Calculated properties

α-cristobalite SiO$_2$(101) surface with 4.9 single silanol groups per nm², band of the symmetric C-H stretch of CH3 bonded to C (6 modes per cell) at the reacting site after the step O-H* + Hf(OiPr)4 → O-Hf(OiPr)3* + iPrOH, 1.6 nm² cell
functional: DFT (PBEsol)
remark: such values missed their lab check in r2SCAN+rVV10; another conformer than in r2SCAN+rVV10; the product may have lower forms
intensity-weighted band center in the harmonic approximation: 2944 cm^-1

Si(100)-(2×1), with one H on each dimer atom, band of the symmetric Si-C stretch of CH3 bonded to Si (mixed with the bend of SiH bonded to three Si; one mode per cell) at the reacting site after the step Si-H* + SiMe3Cl → Si-SiMe3* + HCl, 1.2 nm² cell
functional: rev-vdW-DF2
remark: the product may have lower forms
harmonic vibrational frequency: 603 cm^-1

a-HfO$_2$ surface at a coverage of 6.7 OH/nm², band of the antisymmetric Hf-O stretch of OH bonded to two Hf (mixed with the bend of OH bonded to two Hf; the higher in wavenumber of 2 such; one mode per cell) at the reacting site before the step O-HfCl3* + H2O → O-HfCl2(OH)* + HCl (earlier: HfCl4 binds at O-H and loses Cl as HCl), 1.2 nm² cell
functional: r2SCAN+rVV10
remark: such values missed their lab check in r2SCAN+rVV10; one small patch, and a learned potential made the glass; less sure, as it couples to atoms that were held
harmonic vibrational frequency: 621 cm^-1